First-principles data

CrFeNi2 (Pmmm, No. 47) by GGA-PBEsol => magnetic moment per atom 0.00 Bohr magnetons per atom
ScNi6AsP3 (P-6m2) by GGA-PBEsol => DOS near EF (about ±0.4 eV) 0.561 states/eV per atom
RuVO4 (Cmmm, No. 65) by GGA-PBE => DOS near EF (about ±0.2 eV) 0.632 states/eV per atom
cubic cadmium monosulfide (F-43m, No. 216) by PET-OMAD-S (machine-learned potential) => longitudinal sound velocity vl (polycrystalline) 4.114 km/s, polycrystalline transverse sound velocity 1.845 km/s, Debye temperature derived from elastic moduli 212.7 K; vs lab value: CdS (P63mc): longitudinal speed of sound 4.5 km/s (single crystal, 300 K, piezoelectrically active mode); CdS (hexagonal, class 6mm, P63mc): transverse speed of sound 1800 m/s (piezoelectrically stiffened shear mode v4D); CdS (wurtzite, P63mc): Debye temperature 219 K (0 K)
Bi2RuFeO6 (R3, No. 146) by GGA-PBE (remark: doubtful: the average over energy may be far from the value at the Fermi level itself, and can even change the other way) => DOS near EF (about ±0.2 eV) 0.629 states/eV per atom
Li3Ag3Sn2 (Pmm2, No. 25), +1% isotropic strain within the (001) plane by PET-OMAD-S (machine-learned potential) => strain energy per atom 1.454 meV per atom, direction-averaged in-plane stress σip (positive for tension) 1.195 GPa
Sr2TiRuO6 (P4/mcc) by GGA-PBE => average volume per atom 12.3 Å3/atom
NbWTi2O8 (Pm, No. 6), +3.6% biaxial strain in (100), no Poisson relaxation by GGA-PBEsol => mean nearest-neighbour (NN) spacing 1.983 angstrom, shortest O nearest-neighbour distance 1.917 angstrom, distance from oxygen to the furthest atom in its first coordination sphere 2.162 angstrom
Ge2PtS3Se3, 2D slab by r²SCAN (remark: doubtful) => electron affinity (EA) 5.01 eV
Fe2GaP (P2_1, No. 4) by r²SCAN => magnetic moment per atom 0.75 Bohr magnetons per atom
1T-HfS2 (P-3m1) by PBE0 => theoretical band gap 2.36 eV; vs lab value: band gap 2.0 eV (indirect)
Sn2CO2 (I-4m2, No. 119) by DFT-LDA (remark: doubtful: the gap is so narrow that the bands may be crossed or inverted) => theoretical direct band gap 0.048 eV